First-principles data

| crystal | space group | system | functional | remark | result | lab value |
|---|---|---|---|---|---|---|
| CoScNa2O4 | P2/m, monoclinic | - | DFT-HSE06 | - | E_f -2.2 eV per atom | - |
| VNbCu2O6 | R3, rhombohedral | uniaxial [0001] strain of -3% | DFT-r2SCAN | doubtful | hole conductivity effective mass (directional harmonic mean) 3.096 m_e | - |
| SnCdCu2Te4 | I-4, tetragonal | - | DFT-r2SCAN | - | volume 30 Å^3/atom | - |
| Ga2CuV | P4/mmm, tetragonal | - | DFT-PBEsol | - | Debye temperature from elastic constants 446.8 K | - |
| MgCu2SiTe4 | Amm2 | - | DFT-r2SCAN | - | N(E) within ~0.2 eV of EF 0.241 states/eV per atom | - |
| Al4Rh3Ru | P4/mmm, tetragonal | - | MACE-MPA-0 (machine-learned potential) | - | E_f -1.0 eV per atom | - |
| C10H10Br2CdN6O2 | P-1, triclinic | - | r2SCAN+D3(BJ) | doubtful | hole conductivity effective mass (directional harmonic mean) 1.242 m_e | - |
| Ag6Si2O7 | P2/c | +3% uniaxial strain along [010] | r2SCAN0 | - | theoretical lowest direct bandgap 2.723 eV; median optical transition energy E_med 8.705 eV | - |
| fcc Ar | - | under 4 GPa pressure | HSE06+D3 | - | me* 0.48 m_e | Ar (solid, Fm-3m) at ambient pressure: electron mass 0.5 m_e (from Wannier series of Xe impurity, impurity exciton spectra) |
| PdFe3Co4 | P-6m2, hexagonal | - | MACE-MPA-0 (machine-learned potential) | without LO-TO splitting | maximum zone-center phonon frequency (no LO-TO splitting) 239 cm-1 | - |
| Co3Ta | Pmmn, orthorhombic | - | PET-OMat-S (machine-learned potential) | - | isotropic shear modulus μ (Hill approximation) 90.09 GPa; isotropic Young's modulus in the Voigt–Reuss–Hill (VRH) scheme 237.8 GPa; Voigt-Reuss-Hill Poisson ratio ν_VRH 0.320; longitudinal sound velocity vl (polycrystalline) 5.268 km/s; polycrystalline transverse sound velocity 2.712 km/s; Debye temperature from elastic constants 393.6 K | - |
| Cu3AgNb4O12 | P1 | - | DD-RSH-CAM | - | theoretical lowest direct bandgap 2.546 eV | - |